According to MACE-MPA-0 (machine-learned potential), an Y-for-Ca substitution (15-fold site) in Ga3Cu8Ca3 [P-1, No. 2] (1/6 substitution) has a substitution energy of -0.6 eV.
According to WC, Mo substituting for Cu in LaCuO3 [R-3c] (1 in 8) (remark: doubtful: it includes the strain energy of another functional's geometry) has a substitution energy of -6.0 eV.
According to PBEsol, a P-for-As substitution (site 1 of 3) in AlGa2In3As6 [P1, No. 1] (1/18 substitution) has a substitution energy of -0.1 eV.
According to r2SCAN+rVV10, Au substituting for Ni in ZrNi4In [F-43m] (1 in 16) has a substitution energy of 0.5 eV.
At the vdW-DF level, a Sb-for-Ge substitution in InPd7Ge2 [Fmmm, No. 69] (1/6 substitution) (remark: doubtful: it includes the strain energy of another functional's geometry) shows a substitution energy of 0.6 eV.
At the PBEsol level, Au substituting for Sn in Ag2SnSiTe4 [Fmm2] (1 in 4) (remark: doubtful) shows a substitution energy of 0.4 eV.
According to PBEsol, a Cl-for-Se substitution in Sc2Se [P63/mmc, No. 194] (1/8 substitution) has a substitution energy of 0.1 eV.
At the r2SCAN level, a Sb-for-Pb substitution (site 2 of 2) in TiPbO3 [C2/c, No. 15] (1/8 substitution) (remark: doubtful: it includes the strain energy of another functional's geometry) shows a substitution energy of 1.7 eV.
At the r2SCAN level, a Ru-for-Si substitution in stannite HgCu2SiTe4 (1/5 substitution) shows a substitution energy of 0.9 eV.
At the HSE06 level, In substituting for Pt in Ba4PtO6 [R-3c] (1 in 4) (remark: doubtful: it includes the strain energy of another functional's geometry) shows a substitution energy of -0.5 eV.
At the HSE06 level, a F-for-O substitution (2-fold site) in GdSeO3Cl [Pnma, No. 62] (1/12 substitution) shows a substitution energy of -0.2 eV.
At the MS-B86bl level, Cu substituting for Au (site 2 of 3) in Au6Si [P4/mmm] (1 in 24) (remark: doubtful: it includes the strain energy of another functional's geometry) shows a substitution energy of -0.1 eV.
At the PET-MAD-S 1.6+D3(BJ) (machine-learned potential) level, a S-for-P substitution (site 1 of 5) in Al3B5P5As3 [P3m1, No. 156] (1/15 substitution) (remark: doubtful: the cells may differ in a second way, such as a distortion that only some of them made, so their differences needn't come from the stated change) shows a substitution energy of 0.8 eV.
At the r2SCAN+rVV10 level, a Ti-for-vanadium substitution in scheelite-type VScO4 (1/8 substitution) shows a substitution energy of 0.5 eV.
At the PBEsol level, a Nb-for-Sc substitution (site 2 of 2) in Ga12ZrSc3 [P4/mmm, No. 123] (1/6 substitution) shows a substitution energy of 1.4 eV.
At the r2SCAN level, an Au-for-Nb substitution in monoclinic NbAlO4 (1/6 substitution) (remark: doubtful: two programs disagree under PBEsol) shows a substitution energy of 12.9 eV.